PBEsol run on YInW₂O₈ in P3̄m1 (remark: without LO-TO splitting) finished: top zone-centre optical mode = 981 1/cm
r2SCAN run on Ta₂MoSi₆ in C222 (remark: without LO-TO splitting) finished: top zone-centre optical mode = 424 1/cm